Computed values

ωB97X-D3(BJ) predicts that the transition state of the gas-phase reaction HfCpCl3 + SiH(NH2)3 → HfHCpCl2 + SiCl(NH2)3 (singlet path; second reactant: a molecular model of a hydride on nitride; surface modeled: silicon nitride) (remark: another of the model's groups binds in the highest saddle, which may lie too low) has a d(Si–Cl) of the forming bond of 2.12 Å and a Mayer bond order (MBO) of the Si–Cl bond being formed of 0.93. DD-r²SCAN predicts that C on O's site next to C on O's site in monoclinic ZrO2 (P21/c) (in its lowest form at each charge) (remark: not checked against measurements) has a lowest principal value of the elastic dipole tensor for q = +2, E$_{F}$ = E$_{VBM}$ (positive = expansive) of 1.2 eV, an elastic dipole P$_{mid}$ (intermediate eigenvalue, positive for outward expansion of the crystal), charge +2, E$_{F}$ = VBM of 2.3 eV and a maximum principal elastic dipole, charge +2, E$_{F}$ − E$_{VBM}$ = 0 (positive for expansion) of 9.5 eV. r2SCAN predicts that Nb (Im-3m, No. 229) (under (112)[-1-11] shear, all other stress components relaxed) has a volume strain ε$_{V}$ under 1.4% applied shear strain of 0.0 %. B3LYP-D4/C-PCM with no outer waters gives [Pd(NH$_{3}$)(OH)(H$_{2}$O)$_{2}$]+ in aqueous media (square-planar coordination, spin singlet) a d(Pd–NH3) of 2.026 Å, a Pd–O(hydroxo) bond length of 1.961 Å, a minimum Pd–O(H2O) bond distance of 2.106 Å and a longest Pd–OH2 bond length of 2.111 Å. r²SCAN ΔSCF on HSE06 geometries gives a C atom (bonded to 4 Si at 1.86 to 1.90 Å; 3.1 Å from the defect's centre; 6.4 Å into the 4H-SiC from the interface at the Si face (0001) of 4H-SiC) at Si on C's site (charge 0; 6.4 Å into the 4H-SiC from the interface at the Si face (0001) of 4H-SiC) in a stack of 4H-SiC slab with SiO$_{2}$-covered polar surfaces (remark: atoms' shifts narrowly missed their lab check; one small model of the interface) a C 1s core-level shift relative to the same atom in the defect-free structure of -0.05 eV. HSE06 predicts that Ru in an interstitial position in ordered In$_{0.125}$Al$_{0.875}$N (Cm, No. 8) (atomically ordered alloy) (remark: a lower state may be missing; this method missed its lab check on levels) has an emission FWHM at 300 K for hole capture in charge state +1 of 0.69 eV. r2SCAN gives a C–C defect pair ($\mathrm{C_{O}}$–$\mathrm{C_{O}}$) in bixbyite In$_{2}$O$_{3}$ (Ia-3, No. 206) (most stable geometry for each charge state) (remark: not checked against measurements) a relaxation volume ΔV$_{rel}$ of the +2 charge state, Fermi energy at the valence band edge of 10.4 Å^3, a relaxation volume at charge +2, Fermi level at the bottom of the conduction band of 21.2 Å^3, a min. slope of formation energy vs. (001) biaxial tensile strain across orientational variants of the defect, q = +2, E$_{F}$ = VBM of -193 meV/%, a maximum dE_f/dε over defect orientations for biaxial tensile strain in the (001) plane, q = +2, E$_{F}$ at the VBM of 1 meV/%, a lowest slope of formation energy vs. tensile strain among defect orientations, uniaxial stress along [110], charge +2, Fermi level at the valence band maximum of -66 meV/% and an upper limit over orientations of the formation energy vs. tensile strain slope, uniaxial stress along [110], charge +2, Fermi energy at the valence band edge of 31 meV/%. binary-encounter-Bethe (BEB) theory on Hartree-Fock orbitals with an ωB97M-V threshold predicts that gaseous SnH2(PMe3) (name: dihydrido(trimethylphosphine)tin) (remark: not checked against measurements) has a total electron-impact ionization cross section Q$_{ion}$(50 eV) of 17.4 Å², a total electron-impact ionization cross section Q$_{ion}$(70 eV) of 17.5 Å², a total electron-impact ionization cross section Q$_{ion}$(100 eV) of 16.4 Å², a total electron-impact ionization cross section Q$_{ion}$(200 eV) of 12.3 Å², a total electron-impact ionization cross section Q$_{ion}$(500 eV) of 6.91 Å² and a total electron-impact ionization cross section Q$_{ion}$(1000 eV) of 4.12 Å². PBEsol on r²SCAN+rVV10 geometries gives Sr on the Hf sublattice paired with a missing O atom at the 180° ferroelectric domain wall on (010) in polar orthorhombic (Pca2₁) Hf$_{0.5}$Zr$_{0.5}$O$_{2}$ (tetragonal displacement pattern kept, polar layers unshifted, cations ordered on alternate (001) planes, 0 charge state, defect at (x, y, z) = (0, 0, 0) and (0.25, -0.25, 0.25) of the nonpolar parent cell, 3-fold O site, areal defect density 1/(53 Å²) on the wall) (remark: not checked against measurements; the defect partly reverses its neighbours; the defect changes its form as the wall passes) an absolute value of the defect energy difference between the two domains of 0.914 eV. LC-ωPBE-D3(BJ)/SMD//B3LYP-D4 gives Ge–Ge oxidation by H$_{2}$O$_{2}$(aq) in the GeH(OH)$_{2}$-GeH$_{3}$ cluster model of Ge (stepwise oxidative pathway, 1 M etchant, 3 added explicit waters) (remark: this method missed its lab check; a lower path may exist; ωB97M-V's barriers for Ge and SiGe are far above those from measured etch rates) a ΔG‡ at 25 °C (maximum rise in G from the reactants or any prior minimum) of 162.3 kJ/mol and a log10 k (Eyring, per bond, k in s⁻¹, 25 °C, 1 M etchant) of -15.6. r²SCAN+rVV10 gives hexafluorobutadiene adsorbed on bare β-Ga2O3(010) (molecular adsorbate, areal density 0.73 nm⁻²) (remark: the surface is metastable, as it has a lower form; at best metastable, as a reacted form is lower in r2SCAN+rVV10; a bond of the surface opens) a shortest C-Ga bond length between adsorbate and surface of 2.01 Å, a shortest F-Ga bond length between adsorbate and surface of 2.01 Å, a shortest C-O bond length between adsorbate and surface of 1.37 Å, a largest change in C-C bond length on adsorption of 0.210 Å and a largest Δr(C–F) upon adsorption of 0.180 Å. ωB97M-V//ωB97X-D3(BJ) predicts that the gas-phase ion-pair formation e⁻ + SiMe2(OSiMe3)2 → (CH3)3SiOSi(CH3)2OSi(CH2)(CH3)2⁺ (rearranged) + H⁻ + e⁻ (parent molecule: octamethyltrisiloxane) (remark: not checked against measurements) has a thermodynamic energy threshold E$_{thr}$ at 0 K of 9.30 eV. r2SCAN predicts that an O atom (neighbours Zn at 2.10 Å (which has 5 O), In at 2.14 Å (5 O), In at 2.17 Å (5 O), In at 2.19 Å (5 O); 3.12 Å from the defect) at an O vacancy (charge +1; the missing O was bonded to 2 In and 2 Zn; nearest metals In at 2.0 Å, Zn at 2.4 Å, In at 2.5 Å, Zn at 2.7 Å and Zn at 2.8 Å) in amorphous In-Zn oxide (In:Zn = 1:3) (remark: a learned potential made the glass; it may ionize in a larger cell; this form is never the stable one in HSE06) has a s-projected atomic spin population (PAW sphere) of 0.004 electrons and an atomic p spin population (PAW sphere) of 0.044 electrons. scalar-relativistic PBE0 predicts that an isolated pair of neutral Xe and Bi atoms (lowest electronic state found, head-on collision, by centre-of-mass energy) (remark: not checked against measurements; lacks spin-orbit coupling, which matters here) has a closest-approach distance at 1 eV of 2.933 Å, a closest-approach distance at 3 eV of 2.426 Å, a closest-approach distance at 10 eV of 2.036 Å, a closest-approach distance at 30 eV of 1.707 Å and a closest-approach distance at 100 eV of 1.355 Å. LAK on r²SCAN geometries gives an O atom (bonded to 1 In, 1 Ga and 1 Zn; 3.97 Å from the defect) at interstitial H (charge -1; as a hydroxyl; nearest metals Ga at 2.3 Å, Zn at 2.6 Å, Ga at 2.7 Å, Ga at 3.0 Å and In at 3.6 Å) in amorphous InGaZnO4 of low density (5.24 g/cm³) (remark: such values missed their lab check; a learned potential made the glass; metals trap two of the electrons, and in HSE06 such forms are almost never as stable as charge +1) an electric quadrupole coupling constant C_Q of the O-17 nucleus of 4.76 MHz. PBEsol on HSE06 geometries predicts that Hf-site Fe in monoclinic HfO$_{2}$ (charge 0, spin 2, about C1 symmetry, nucleus: O with 1 Fe at 2.03 Å and 3 Hf at 2.18 to 2.30 Å, 2.03 Å from the atom with the most spin) (remark: the ground state is unsure) has a ¹⁷O hyperfine coupling (A$_{xx}$ + A$_{yy}$ + A$_{zz}$)/3 of -3.26 MHz, a uniaxial hyperfine constant b of the oxygen-17 nucleus (A∥ = a + 2b) of 1.11 MHz, a ¹⁷O quadrupolar coupling constant C$_{Q}$ of -3.63 MHz and an atomic spin population (Voronoi partitioning) of 0.022 electrons. LAK on r²SCAN geometries gives a Zn atom (bonded to 4 O; 3.67 Å from the defect) at interstitial H (charge -1; as a hydroxyl; nearest metals Zn at 2.4 Å, Zn at 2.4 Å, Zn at 2.5 Å, In at 2.8 Å and In at 2.9 Å) in amorphous indium gallium zinc oxide with an atomic ratio of In:Ga:Zn = 3:1:2 (remark: such values missed their lab check; a learned potential made the glass; metals trap two of the electrons, and in HSE06 such forms are almost never as stable as charge +1; the sign means little, as η is near 1) a C_Q(⁶⁷Zn) of -9.0 MHz. PBE0-D3(BJ) predicts that the gas-phase reaction Zr(NH2)4 → Zr(NH2)3 + NH2 (remark: not checked against measurements) has an enthalpy of bond dissociation at 298 K of 398.9 kJ/mol and a ΔrS(298 K, 1 bar) of 148 J/(mol K). PBE0-D3(BJ) predicts that the gas-phase reaction SiH3Me → SiH3 + Me has an enthalpy of bond dissociation at 298 K of 359.3 kJ/mol and a ΔrS(298 K, 1 bar) of 156 J/(mol K). RPBE//rev-vdW-DF2 gives the CH$_{3}$OH* fragmentation step giving CH$_{3}$* + OH* on an Rh(211) slab (remark: a lower path, on which other bonds change too, may exist) a reaction barrier measured from the adsorbed reactant of 1.60 eV and a transition-state energy referenced to the vapour-phase reactant of 1.39 eV. r²SCAN+rVV10//rev-vdW-DF2 predicts that the reaction CH$_{2}$CHO* + O* → CH$_{2}$CO* + OH* on the Ir(111) surface (remark: not checked against measurements) has a reaction energy for separately adsorbed reactants and products of -0.16 eV. LDA predicts that polar orthorhombic (Pca21) HfO2 with Y on 6.25% of the cation sites, compensating vacancies on 1.56% of the O sites and uncompensated vacancies on 1.56% of the O sites (stress-free, one quasi-random Hf30Y2O62 cell) (remark: not checked against measurements) has a mean static relative permittivity at constant strain of 21.4, an average high-frequency dielectric constant ε$_{∞}$ of 5.33, a long-axis (a) static dielectric constant, strain-clamped of 19.0, an ε$_{22}$^S (static) of 23.3 and a κ along the polar axis c (static, fixed strain) of 22.1. r²SCAN on r²SCAN+rVV10 geometries predicts that an N atom (bonded to 2 C and Hf, and to Si of the surface; one of 2 alike) of intact adsorbed HfCp(NMe2)3 on adsorbate-free Si(100) with buckled Si-Si dimers in a p(2×2) arrangement (adsorbate coverage of 0.85 per nm²) (remark: partly dissociated, with a bond stretched by over 18%) has a ground-state Bader charge of N of -1.46 e, a Bader charge of N with the core hole (hole charge included) of -1.32 e, a number of electrons gained by the adsorbate on core-hole formation from Bader analysis, which overestimates the charge transfer of 0.22 and a difference between the highest and lowest initial-state N 1s shifts of like atoms of 0.05 eV. LAK on r²SCAN geometries predicts that an O atom (bonded to 3 In and 1 Zn; to 2 In and 1 Zn without the defect; 3.84 Å from the defect) at interstitial H (charge -1; as H on metal; nearest metals In at 1.8 Å, In at 2.5 Å, In at 2.9 Å, Zn at 3.3 Å and Zn at 3.5 Å) in amorphous indium gallium zinc oxide with an atomic ratio of In:Ga:Zn = 4:1:1 (remark: such values missed their lab check; a learned potential made the glass; usually not the lowest form at this charge; includes a lasting rearrangement of the glass) has an electric quadrupole coupling constant C_Q of the O-17 nucleus of -2.74 MHz. B2GP-PLYP-D3(BJ)//ωB97X-D3(BJ) gives the gas-phase dissociation BMe(NEt2) → BMe + NEt2 (remark: not checked against measurements) a dissociation energy at 0 K of 4.19 eV. RPBE//rev-vdW-DF2 gives the elementary step NiCl* + H* → Ni* + HCl* on NiSi$_{2}$(111) with Si termination (remark: the path may rise further; only an estimate, as no saddle converged) an activation barrier with respect to the separately adsorbed reactants of 1.20 eV. HSE06 on r²SCAN+rVV10 geometries predicts that ML SnS (SnS structure) (-1% equibiaxial strain, relaxation seeded with a polar structure) (remark: not checked against measurements) has a valence band maximum relative to the vacuum above (at 0.75 of the way from Γ to X) of -5.034 eV and a conduction band minimum at 0.81 of the way along Γ–Y relative to the top vacuum level of -2.909 eV. r²SCAN-D4//ωB97X-D3(BJ) gives the gas-phase dissociative electron attachment e⁻ + MoO(OMe)2 → MoO(OMe)⁻ + OCH3 (remark: not checked against measurements; a ground state's spin is unsure) a thermodynamic energy threshold E$_{thr}$ at 0 K of 2.88 eV. ωB97M-V/SMD//B3LYP-D4 with no outer waters predicts that the aqueous conversion of [Ni(C4H5NO4)(H2O)3] (octahedral, triplet, ligand bound by 1 amine N and 2 carboxyl O) to [Ni(C4H5NO4)(H2O)4] (octahedral, triplet, ligand bound by 1 amine N and 1 carboxyl O) (balanced by liquid water; ligand, in any protonation state: iminodiacetate) (remark: not checked against measurements) has a standard free energy change ΔG° at 25 °C of 36.8 kJ/mol. PBEsol gives an anatase TiO$_{2}$ supercell of 8 formula units with 2 Ti replaced by Nd and 1 O vacancy (most favorable arrangement found, P1 symmetry, no external stress, a ≤ b in the ideal anatase frame) (remark: not checked against measurements; the anatase cell is probably only metastable; the anatase cell is partly reconstructed) a lattice parameter a of 3.716 Å, a unit cell parameter b of 3.968 Å, a c of 10.729 Å, a volume per formula unit of 38.94 Å^3 and a maximum lattice angle deviation from 90° of 8.8 deg. rev-vdW-DF2//r²SCAN+rVV10 gives the reaction Ta-O-H* + HfCl4 → Ta-O-HfCl3* + HCl (next cycle's ligand exchange; following O-H* + TaCl5 → O-TaCl4* + HCl and then O-TaCl4* + H2O → O-TaCl3(OH)* + HCl and then O-TaCl3(OH)* + H2O → O-TaCl2(OH)2* + HCl and then O-TaCl2(OH)2* + H2O → O-TaCl(OH)3* + HCl and then O-TaCl(OH)3* + H2O → O-Ta(OH)4* + HCl; the grafted Ta is bonded to one O and one OH of the surface) on α-cristobalite SiO2(101) with 4.9 single silanols per nm² (1.63 nm² cell) (remark: not checked against measurements) a ΔE$_{ads}$ before reaction (negative if bound) of -1.80 eV, an E(separated products) − E(separated reactants) of -0.76 eV, an E(separated products, best site found) − E(separated reactants) of -0.88 eV, a reaction energy from separated reactants to adsorbed products, before desorption of -0.99 eV and a desorption energy of the gaseous product of 0.23 eV. ωB97M-V/C-PCM//B3LYP-D4 with no outer waters gives the aqueous equilibrium [In(H2O)6]³⁺ + C4H4NO2⁻ ⇌ [In(C4H4NO2)(H2O)5]²⁺ + H2O (ligand, in any protonation state: succinimidate) (remark: the same calculation in ωB97M-V/SMD missed its lab check) a log K for binding at 25 °C of 25.3.